Calculations on the reaction O-H* + Si(nPr)(OMe)3 → O-Si(OMe)3* + C3H8 (first ligand exchange) on OH-covered a-SiO2 with 4.1 OH nm⁻² (1.45 nm² cell) with r2SCAN+rVV10 (remark: one patch of a glass that a learned potential made) yield a d(H–C) at the TS (bond formed) of 1.33 Å, a d(Si–O) at the TS (bond formed) of 1.95 Å, a d(O–H) at the TS (bond cleaved) of 1.25 Å, a d(Si–C) at the TS (bond cleaved) of 2.11 Å and a lower bound on ν_imag at the transition state of 1042 1/cm.
Calculations on an O atom (bonded to 2 In and 1 Zn; 2.70 Å from the defect) at an O vacancy holding one H (charge -1; as H on metal; the missing O was bonded to 2 In and 1 Ga; nearest metals Ga at 1.7 Å, In at 1.8 Å, In at 2.2 Å, Ga at 3.3 Å and Zn at 3.5 Å) in InGaZnO4 quenched into the amorphous state at 3 K ps⁻¹ with r2SCAN (remark: such values missed their lab check; a learned potential made the glass; it may ionize in a larger cell; metals trap two of the electrons, and in HSE06 such forms are almost never as stable as charge +1; the sign means little, as η is near 1) yield a ¹⁷O QCC (C_Q) of -3.52 MHz and an EFG asymmetry parameter η of 0.91.
Calculations on the reaction HfI4 → HfI3* + I* at a full inhibitor layer of acetic acid (bound by AcOH → C2H3O2* + ½ H2; 7.4 per nm²) on W(110) (clean surface) (1.48 nm² cell, gas at 10 Pa) with transition-state theory on optB88-vdW//r2SCAN+rVV10 (remark: not checked against measurements; from a constrained structure, not a true saddle; with estimated vibrations) yield an Arrhenius activation energy of the reaction from the adsorbed state at 250 °C of 4.48 eV, a log k (base 10, k in s⁻¹) for the surface reaction from the adsorbed state at 250 °C of -31.1 and a decadic logarithm of the reaction probability per incident molecule at 250 °C of -43.8.
Calculations on the 25° (-2 2 0 5)/(-1 1 0 1) asymmetric GB in hcp Ru with RPBE (remark: not checked against measurements) yield a grain boundary energy per unit area of 1.36 J m⁻².